First-principles data

Formula, Space group, System, Functional, Remark, Result
CsCl-type RuAl, -, +2% strain applied along the [111] axis, PET-OMAD-S (machine-learned potential), -, "energy relative to the unstrained cell 4.790 meV/atom; uniaxial stress, positive in tension 5.649 GPa"
aluminum nitride AlN, -, "two-dimensional crystal, biaxial in-plane strain ε = +1.6%", rev-vdW-DF2, -, "energy relative to the unstrained cell 13.40 meV/atom; mean in-plane stress, positive in tension 3.089 N/m"
sodium iodide NaI, #225, -3% strain applied along the [111] axis, MACE-MPA-0 (machine-learned potential), -, "energy relative to the unstrained cell 1.681 meV/atom; uniaxial stress, positive in tension -0.498 GPa"
W2Mo3, C2/m, +1.5% uniaxial strain along [100], SevenNet-0 (machine-learned potential), -, "energy relative to the unstrained cell 0.333 meV/atom; uniaxial stress, positive in tension 0.269 GPa"
SiO2, Cc, -1.2% uniaxial strain along [010], BKS (force field), doubtful: it relaxed to a cell whose proportions differ from the given one's by over 8%, "energy relative to the unstrained cell 0.398 meV/atom; uniaxial stress, positive in tension -0.726 GPa"
Pt2Ru2GeSi3, #6, (001) in-plane biaxial strain of +3%, r2SCAN, -, "energy relative to the unstrained cell 24.71 meV/atom; mean in-plane stress, positive in tension 8.755 GPa"
Sr3HfTi2O9, Cmmm, "+2% biaxial strain in the (001) plane, other dimensions held", MACE-MPA-0 (machine-learned potential), -, "energy relative to the unstrained cell 12.25 meV/atom; mean in-plane stress, positive in tension 7.155 GPa"
Li8SnO6, R-3, -2% biaxial strain in the (10-10) plane, rigid-ion Morse (force field), -, "energy relative to the unstrained cell 4.158 meV/atom; mean in-plane stress, positive in tension -3.727 GPa"
Ga4Al2P5As, Pmm2, -0.5% uniaxial strain along [010], PET-OMAD-S (machine-learned potential), -, "energy relative to the unstrained cell 0.184 meV/atom; uniaxial stress, positive in tension -0.574 GPa"
Na2BiSbO6, #146, (0001) in-plane biaxial strain of +1%, SCAN, -, "energy relative to the unstrained cell 2.046 meV/atom; mean in-plane stress, positive in tension 2.575 GPa"
FePdNi2, R3m, -3% uniaxial strain along [0001], MACE-MPA-0 (machine-learned potential), -, "energy relative to the unstrained cell 10.65 meV/atom; uniaxial stress, positive in tension -8.952 GPa"
tungsten molybdenum sulfide WMoS4, -, "two-dimensional crystal, biaxial in-plane strain ε = +1%", Stillinger-Weber (force field), -, "energy relative to the unstrained cell 2.494 meV/atom; mean in-plane stress, positive in tension 1.382 N/m"
lanthanum bismuth iron oxide LaBiFe2O6, #146, "+1.6% (0001) biaxial strain, out-of-plane dimension fixed", PBEsol, doubtful, "energy relative to the unstrained cell 7.157 meV/atom; mean in-plane stress, positive in tension 5.995 GPa"
Zn2GeHfO6, #146, (0001) in-plane biaxial strain of +0.8%, PET-OMat-S+D3(BJ) (machine-learned potential), -, "energy relative to the unstrained cell 1.595 meV/atom; mean in-plane stress, positive in tension 2.949 GPa"
KSbSe2, P2/c, -1.5% biaxial strain in the (100) plane, PET-MAD-S 1.6 (machine-learned potential), -, "energy relative to the unstrained cell 1.249 meV/atom; mean in-plane stress, positive in tension -0.396 GPa"
chromium manganese germanide CrMn3Ge4, #146, -3.6% strain applied along the [0001] axis, PET-OMat-S (machine-learned potential), -, "energy relative to the unstrained cell 12.00 meV/atom; uniaxial stress, positive in tension -7.503 GPa"